Computed values

| Compound | Symmetry | Method | Remark | Result |
|---|---|---|---|---|
| Sr₄GeTeI₂ | P2/m | PBEsol+D3(BJ) | - | V/N 34.9 Å3/atom |
| W₂Mo₄RuAg | Pmmm | PET-OMAD-S (machine-learned potential) | - | E_form 0.25 eV/atom |
| Ti3Rh | Fm-3m | DFT-PBEsol | not the ground state; without LO-TO splitting | highest-frequency Γ mode without LO–TO splitting 219 cm^-1 |
| LuTaO4 | I-4m2 | DFT-PBEsol | - | directionally averaged hole effective mass (harmonic mean) 2.558 m₀ |